Simulation summary

Calculations on Co diffusion along the Σ13 (31-40)[0001] symmetric tilt grain boundary in hcp Ru with r2SCAN (remark: this method missed its lab check) yield a substitutional Co energy relative to the most stable Co site there of 0.00 eV, a relative energy of the substitutional Co–vacancy pair on Ru sites, referenced to the most stable Co state there of 1.20 eV and an energy difference between the Co interstitial or interstitialcy and the most stable state of Co there of 1.31 eV.